## interstitial O near the interface of amorphous HfO2 on monolayer MoS2, 0.1 Å into the monolayer MoS2 from interface 2, bonded to 3 Hf at charge +2, bonded to 3 Hf at charge -2
TASK results
remark: one site in one model; a metastable level in HSE06; includes a wider rearrangement of the stack; the defect moves or rebonds away from this site; the same calculation in HSE06 missed its lab check
CTL (+2/+1) referenced to the VBM of single-layer MoS2: 0.66 eV

## an O vacancy near the interface of amorphous SiO2 on monolayer MoS2, 1.8 Å into the amorphous SiO2 from interface 1
HSE06+D3(BJ) results
remark: one site in one model; includes a wider rearrangement of the stack; this method missed its lab check
CTL (+2/0) referenced to the VBM of single-layer MoS2: 0.52 eV